Calculated properties

Crystal; Symmetry; System; Functional; Remark; Result
bare cubic TaN(100), distorted; -; "surface Ta atom (bonded to 5 N, and to O of the adsorbate; 0.5 Å below the adsorbate-free surface's top heavy atom; one of 2 alike) beside intact adsorbed O2, coverage 0.65 per nm²"; r2SCAN on r2SCAN+rVV10 geometries; "the thin slab distorts; the surface is metastable, as it has a lower form; at best metastable, as a reacted form is lower"; "Bader atomic charge q(Ta) in the electronic ground state 2.04 e; atoms-in-molecules (AIM) charge on Ta with the core vacancy present and its charge counted 1.57 e"
cubic Al3Sc; Pm-3m; vacancy-mediated migration of Ta, on Al's site, paired with a vacancy of Al; DFT (r2SCAN); -; "q_Bader(Ta) at the transition state -0.91 e; local magnetic moment on Ta in the transition state 0.51 μB; relaxation volume at the saddle point 1.5 Å^3; d_min(Ta-Al) at the TS 2.62 angstrom; d_min(Ta-Sc) at the TS 2.75 angstrom"
cubic NiAl; Pm-3m; Ta substituting for Al at the (112) antiphase boundary, with a shift of 1/2[11-1]; DFT (r2SCAN); -; "Bader charge of Ta at the site nearest the fault plane 0.76 e; shortest interatomic distance from Ta at the site adjacent to the fault plane (closest site) 2.476 angstrom; Q_Bader(Ta), far from the fault 1.14 e; nearest-neighbor distance of Ta far from the fault 2.498 angstrom; relaxation volume far from the fault 6.8 Å^3"
amorphous W4N with one added Ta atom; -; relaxed from the largest voids, mean over sites; DFT (r2SCAN); a learned potential made the glass; "atoms-in-molecules (AIM) charge on Ta in its relaxed site 1.28 e; volume of the Bader basin of Ta at its resting site 13.3 Å^3; magnetic moment on Ta at its relaxed site 0.0 μB; equilibrium distance between Ta and the closest atom 2.21 angstrom"